Computed values

| crystal | symmetry | case | functional | remark | result |
|---|---|---|---|---|---|
| the second transition state in the aqueous cleavage of the Si-F bond of SiH(SiH3)2-F (a cluster model of silicon after a halogen's etch) by OH⁻ | - | 3 further explicit waters, etchant at 1 mol/L, associative path; at this point: Si-F breaks | B3LYP-D4/C-PCM | - | Si–F(leaving group) distance 2.117 Å; imaginary frequency magnitude 88 cm-1 |
| MoS<sub>2</sub>(bottom)/WS<sub>2</sub>(middle)/MoS<sub>2</sub>(top) trilayer in AbA BaB AbA registry | - | stacking order: bottom → top, anions: uppercase, in-plane lattices: strained to match | HSE06-D3(BJ) on r2SCAN+rVV10 geometries | not checked against measurements | out-of-plane potential difference (top minus bottom, in vacuum) 0.0 mV; out-of-plane dipole moment per unit area P_2D (positive upward) 0.000 pC/m |
| amorphous InGaZnO<sub>4</sub> with a low mass density of 4.75 g cm⁻³ | - | Ga atom (bonded to 4 O; 3.24 Å from the defect) at an O vacancy holding one H (charge +1; as H on metal; the missing O was bonded to 2 In, 1 Ga and 1 Zn; nearest metals Zn at 2.1 Å, Ga at 2.2 Å, In at 2.6 Å, In at 2.7 Å and Ga at 3.3 Å) | r2SCAN | not checked against measurements; a learned potential made the glass; without the cell's charged background, about 0.2 eV higher per unit of positive charge; with the core hole its sign may differ | initial-state Ga 1s core-level binding energy shift relative to the Ga average in the defect-free film -0.10 eV; initial-state contribution to the Ga 1s binding energy shift, referenced to the same atom with no defect present 0.13 eV |
| F adsorbed on clean Cu(111), coverage 9.1 nm⁻² | - | removal of one surface atom as CuF(g), 0.66 nm² supercell | r2SCAN+rVV10 | not checked against measurements; an upper bound | energy of removal at the most favourable site found, using surface ligands where any are needed 4.02 eV |
| 4H-SiC(0001), with one OH on each top Si atom | - | ordered monolayer of the silanetriol C12H28O3Si (O-H* + R-Si(OH)3 → O-Si(OH)2R* + H2O, R = dodecyl) | BEEF-vdW on rev-vdW-DF2 geometries | this kind of calculation missed its lab check; on the hexagonally stacked one of this polytype's two terraces; the silanes aren't cross-linked | packing density with the lowest energy per molecule among 3.49, 4.07 and 4.88 3.49 molecules/nm² |
| a-SiO<sub>2</sub> (4.1 OH/nm²) | - | C atom (in a molecule with no bond to the surface; bonded to 3 H and O; one of 3 alike) of intact adsorbed Si(nPr)(OMe)3, surface concentration Γ = 0.69 nm⁻² | PBEsol ΔSCF on r2SCAN+rVV10 geometries | its lab check passed, but had no case like this; one small patch, and a learned potential made the glass; the surface is metastable, as it has a lower form | C 1s XPS binding energy referred to the vacuum level of the surface before adsorption and calibrated to a single measured peak 292.03 eV |
| otherwise H-covered Si(110) | - | reaction GeCl2(g) → GeCl2* (addition to dangling bonds; the Ge atom bridges the two sites) at two bonded surface atoms (bare Si and bare Si), 1.25 nm² cell | HSE06-D3(BJ)//r2SCAN+rVV10 | not checked against measurements | energy of reaction, from isolated reactants to product -1.57 eV |
| atomic Cl adsorbed on amorphous Si2N2O with 1.7 NH2, 3.4 OH and 3.4 NH per nm² | - | coverage 0.85 per nm² | r2SCAN+rVV10 | one small patch, and a learned potential made the glass; the surface is metastable, as it has a lower form | deformation energy of the substrate 0.26 eV; ΔE<sub>int</sub> of the deformed adsorbate and slab -1.58 eV; E<sub>ads</sub>,nl (nonlocal dispersion part of the adsorption energy) -0.15 eV; adsorption-induced change in zero-point energy 0.02 eV; ω<sub>max</sub> of the adsorbate (harmonic) 158 cm-1 |
| LuHCl | R-3m | - | r2SCAN | without dispersion, so weakly bound layers or chains may lie too far apart | a-axis length of the hexagonal cell 3.627 Å; hexagonal lattice constant c 27.769 Å |
| the gas-phase ligand exchange TiCl4 + Al(C2H5)3 → Ti(C2H5)Cl3 + Al(C2H5)2Cl | - | - | ωB97M-V//ωB97X-D3(BJ) | - | Eckart tunneling correction factor for the highest transition state at 100 °C 1; Eckart tunneling correction factor for the highest transition state at 200 °C 1; Eckart tunneling correction factor for the highest transition state at 300 °C 1; Eckart tunneling correction factor for the highest transition state at 400 °C 1 |
| Ru<sub>7</sub>B<sub>3</sub> (ruthenium boride) | P6<sub>3</sub>mc | r2SCAN-optimized geometry | PBEsol | - | ρ₀λ product along a (constant mean free path approximation) 16.6 ×10⁻¹⁶ Ω m²; c-axis ρ₀λ figure of merit in the constant-mean-free-path approximation 11.8 ×10⁻¹⁶ Ω m²; ρ·λ (constant-MFP model, with ρ taken as 3/Tr σ) 14.6 ×10⁻¹⁶ Ω m² |
| rutile TiO2 with 2 Sc for Ti and 1 O vacancy in 8 formula units | - | lowest arrangement found, (110) film clamped to the lattice of IrO2, space group Imm2, the ideal rutile cell's axes a ≤ b, single domain at 0 K and fixed strain | PBEsol | the same calculation in r2SCAN+rVV10 missed its lab check; for one orientation of the dopants; r2SCAN+rVV10 missed a lab check of how strain shifts anatase's soft mode; undoped rutile TiO2 comes out much too soft | out-of-plane induced polarization at 1 MV/cm (softer sense) 1.62 μC cm⁻²; out-of-plane energy storage density at 1 MV/cm (softer polarity) 0.81 J/cm³ |